DFT results

an adlayer of atomic Br on Mo(321) (1.11 nm² cell) was studied in RPBE//rev-vdW-DF2, where its average formation energy per adsorbate at a coverage of 8.1 nm⁻², relative to gas-phase Br2 equals -2.07 eV, its average formation energy per adsorbate at a coverage of 9.0 nm⁻², relative to gas-phase Br2 equals -1.86 eV and its average formation energy per adsorbate at a coverage of 10.8 nm⁻², relative to gas-phase Br2 equals -1.56 eV.
an adlayer of atomic Ru on Ru(0001) (1.02 nm² surface supercell) was studied in r2SCAN+rVV10//rev-vdW-DF2 (remark: not checked against measurements; lies above a mixture of thinner and denser layers in rev-vdW-DF2), where its E_f per adsorbate at 3.9 nm⁻² (average, referenced to bulk Ru) equals 1.04 eV, its E_f per adsorbate at 5.9 nm⁻² (average, referenced to bulk Ru) equals 0.83 eV, its E_f per adsorbate at 7.9 nm⁻² (average, referenced to bulk Ru) equals 0.58 eV, its E_f per adsorbate at 9.8 nm⁻² (average, referenced to bulk Ru) equals 0.51 eV, its E_f per adsorbate at 11.8 nm⁻² (average, referenced to bulk Ru) equals 0.35 eV and its E_f per adsorbate at 13.8 nm⁻² (average, referenced to bulk Ru) equals 0.22 eV.
Within optB88-vdW//rev-vdW-DF2, the NH2 adsorbate layer on the Si termination of hexagonal MoSi2(10-11) (1.07 nm² surface supercell) (remark: not checked against measurements) is found to have a mean energy of formation per adsorbate from NH3(g) and H2(g) at 0.9 per nm² of -1.27 eV and a mean energy of formation per adsorbate from NH3(g) and H2(g) at 3.7 per nm² of -1.02 eV.
Within RPBE//rev-vdW-DF2, an adlayer of NiCp on Ni(111) (0.85 nm² cell) (remark: not checked against measurements) is found to have an adlayer formation energy per adsorbate at 1.2/nm², with bulk Ni, gaseous CH4 and gaseous H2 as reference states of 6.37 eV, an adlayer formation energy per adsorbate at 2.4/nm², with bulk Ni, gaseous CH4 and gaseous H2 as reference states of 6.85 eV, an adlayer formation energy per adsorbate at 3.5/nm², with bulk Ni, gaseous CH4 and gaseous H2 as reference states of 7.06 eV and an adlayer formation energy per adsorbate at 4.7/nm², with bulk Ni, gaseous CH4 and gaseous H2 as reference states of 7.48 eV.
Within RPBE//rev-vdW-DF2, a layer of F adatoms on the N-terminated ε-TaN(10-11) surface (1.12 nm² surface supercell) (remark: not checked against measurements; the surface itself rearranges) is found to have an average formation energy per adsorbate at a coverage of 14.3 nm⁻², relative to gas-phase F2 of -3.65 eV.
Within r2SCAN+rVV10//rev-vdW-DF2, a layer of surface-bound CHC on (010)-oriented NiSi with nickel–silicon termination (unit cell with b < a < c) (1.16 nm² surface supercell) (remark: not checked against measurements; the surface itself rearranges; at best metastable in rev-vdW-DF2; may be far too high, as forms that rebuild the surface were set aside) is found to have a mean energy of formation per adsorbate from CH4(g) and H2(g) at 12.1 per nm² of 4.36 eV.
Within optB88-vdW//rev-vdW-DF2, an adlayer of CH3C on Si-terminated CoSi2(111) (1.12 nm² cell) (remark: not checked against measurements; the surface itself rearranges) is found to have a mean energy of formation per adsorbate from CH4(g) and H2(g) at 3.6 per nm² of 2.28 eV, a mean energy of formation per adsorbate from CH4(g) and H2(g) at 5.4 per nm² of 2.26 eV, a mean energy of formation per adsorbate from CH4(g) and H2(g) at 6.3 per nm² of 2.25 eV, a mean energy of formation per adsorbate from CH4(g) and H2(g) at 7.2 per nm² of 2.28 eV and a mean energy of formation per adsorbate from CH4(g) and H2(g) at 8.1 per nm² of 2.28 eV.
Within RPBE//rev-vdW-DF2, an adlayer of OH on N/Ti-terminated TiN(100) (1.07 nm² cell) (remark: not checked against measurements) is found to have a mean energy of formation per adsorbate from H2O(g) and H2(g) at 0.9 per nm² of -0.67 eV, a mean energy of formation per adsorbate from H2O(g) and H2(g) at 3.7 per nm² of -0.73 eV, a mean energy of formation per adsorbate from H2O(g) and H2(g) at 5.6 per nm² of -0.71 eV, a mean energy of formation per adsorbate from H2O(g) and H2(g) at 7.5 per nm² of -0.69 eV, a mean energy of formation per adsorbate from H2O(g) and H2(g) at 9.3 per nm² of -0.65 eV and a mean energy of formation per adsorbate from H2O(g) and H2(g) at 11.2 per nm² of -0.61 eV.
Within optB88-vdW//rev-vdW-DF2, the NH2* adlayer on C49-TiSi2(021) (Si termination, a < c < b) (1.36 nm² surface supercell) (remark: not checked against measurements; the surface itself rearranges; lies above a mixture of thinner and denser layers in rev-vdW-DF2) is found to have a mean energy of formation per adsorbate from NH3(g) and H2(g) at 8.8 per nm² of -0.69 eV.
an adlayer of TaCp on Al-terminated Al3Ta(110) (1.86 nm² surface supercell) was studied in optB88-vdW//rev-vdW-DF2 (remark: not checked against measurements; lies above a mixture of thinner and denser layers in rev-vdW-DF2), where its adlayer formation energy per adsorbate at 1.6/nm², with bulk Ta, gaseous CH4 and gaseous H2 as reference states equals 4.72 eV and its adlayer formation energy per adsorbate at 2.2/nm², with bulk Ta, gaseous CH4 and gaseous H2 as reference states equals 4.77 eV.
Within rev-vdW-DF2, an adlayer of atomic O on Si-terminated MnP-type RhSi(011) (axes b < a < c) (1.58 nm² surface supercell) (remark: not checked against measurements; lies above a mixture of thinner and denser layers in rev-vdW-DF2) is found to have an average formation energy per adsorbate at a coverage of 2.5 nm⁻², relative to gas-phase O2 of -2.30 eV.
atomic nitrogen adsorbed as a layer on Al-terminated θ-CuAl2(001) (1.46 nm² surface supercell) was studied in RPBE//rev-vdW-DF2 (remark: not checked against measurements; the surface itself rearranges), where its average formation energy per adsorbate at a coverage of 10.9 nm⁻², relative to gas-phase N2 equals -1.30 eV and its average formation energy per adsorbate at a coverage of 13.7 nm⁻², relative to gas-phase N2 equals -0.99 eV.
Within r2SCAN+rVV10//rev-vdW-DF2, adsorbed NH2 on the Ru/Si-terminated (110) surface of CsCl-type RuSi (0.97 nm² surface supercell) (remark: not checked against measurements) is found to have a mean energy of formation per adsorbate from NH3(g) and H2(g) at 1.0 per nm² of -0.32 eV, a mean energy of formation per adsorbate from NH3(g) and H2(g) at 4.1 per nm² of -0.27 eV, a mean energy of formation per adsorbate from NH3(g) and H2(g) at 6.2 per nm² of -0.20 eV, a mean energy of formation per adsorbate from NH3(g) and H2(g) at 8.2 per nm² of -0.13 eV, a mean energy of formation per adsorbate from NH3(g) and H2(g) at 10.3 per nm² of -0.10 eV and a mean energy of formation per adsorbate from NH3(g) and H2(g) at 12.3 per nm² of -0.03 eV.
Within r2SCAN+rVV10//rev-vdW-DF2, EtCp/Rh(111) (1.57 nm² surface supercell) (remark: not checked against measurements; a forced packing, past saturation; the slab's lower magnetic state isn't used) is found to have a mean energy of formation per adsorbate from CH4(g) and H2(g) at 3.8 per nm² of 6.56 eV.
Within RPBE//rev-vdW-DF2, the (110) facet of NiAl, Al/Ni-terminated, with adsorbed CH2CHCH2 (0.94 nm² surface supercell) (remark: not checked against measurements) is found to have a mean energy of formation per adsorbate from CH4(g) and H2(g) at 1.1 per nm² of 3.93 eV, a mean energy of formation per adsorbate from CH4(g) and H2(g) at 2.1 per nm² of 4.11 eV, a mean energy of formation per adsorbate from CH4(g) and H2(g) at 3.2 per nm² of 4.19 eV, a mean energy of formation per adsorbate from CH4(g) and H2(g) at 4.3 per nm² of 4.29 eV, a mean energy of formation per adsorbate from CH4(g) and H2(g) at 5.3 per nm² of 4.54 eV and a mean energy of formation per adsorbate from CH4(g) and H2(g) at 8.5 per nm² of 5.09 eV.
Within RPBE//rev-vdW-DF2, SiF on Ir(211) (1.09 nm² surface supercell) is found to have a coverage-dependent average formation energy per adsorbate, θ = 0.9 nm⁻², relative to HF, SiH4 and H2 in the gas phase of -3.45 eV, a coverage-dependent average formation energy per adsorbate, θ = 3.7 nm⁻², relative to HF, SiH4 and H2 in the gas phase of -3.21 eV, a coverage-dependent average formation energy per adsorbate, θ = 4.6 nm⁻², relative to HF, SiH4 and H2 in the gas phase of -3.13 eV, a coverage-dependent average formation energy per adsorbate, θ = 5.5 nm⁻², relative to HF, SiH4 and H2 in the gas phase of -3.04 eV, a coverage-dependent average formation energy per adsorbate, θ = 7.3 nm⁻², relative to HF, SiH4 and H2 in the gas phase of -2.80 eV and a coverage-dependent average formation energy per adsorbate, θ = 9.1 nm⁻², relative to HF, SiH4 and H2 in the gas phase of -2.60 eV.
an adsorbed layer of bromine atoms on the mixed Mo–N termination of beta-Mo2N(001) (1.08 nm² surface supercell) was studied in RPBE//rev-vdW-DF2 (remark: not checked against measurements), where its average formation energy per adsorbate at a coverage of 0.9 nm⁻², relative to gas-phase Br2 equals -2.17 eV, its average formation energy per adsorbate at a coverage of 1.9 nm⁻², relative to gas-phase Br2 equals -2.17 eV, its average formation energy per adsorbate at a coverage of 3.7 nm⁻², relative to gas-phase Br2 equals -2.12 eV, its average formation energy per adsorbate at a coverage of 5.6 nm⁻², relative to gas-phase Br2 equals -2.08 eV, its average formation energy per adsorbate at a coverage of 6.5 nm⁻², relative to gas-phase Br2 equals -1.88 eV and its average formation energy per adsorbate at a coverage of 7.4 nm⁻², relative to gas-phase Br2 equals -1.67 eV.
CH3CH(CH2)CH3/γ-TiAl(110) (Al-terminated) (1.37 nm² surface supercell) was studied in optB88-vdW//rev-vdW-DF2 (remark: not checked against measurements; the surface itself rearranges), where its mean energy of formation per adsorbate from CH4(g) and H2(g) at 1.5 per nm² equals 2.22 eV, its mean energy of formation per adsorbate from CH4(g) and H2(g) at 2.2 per nm² equals 2.18 eV, its mean energy of formation per adsorbate from CH4(g) and H2(g) at 2.9 per nm² equals 2.15 eV, its mean energy of formation per adsorbate from CH4(g) and H2(g) at 3.7 per nm² equals 2.13 eV, its mean energy of formation per adsorbate from CH4(g) and H2(g) at 4.4 per nm² equals 2.18 eV and its mean energy of formation per adsorbate from CH4(g) and H2(g) at 5.1 per nm² equals 2.34 eV.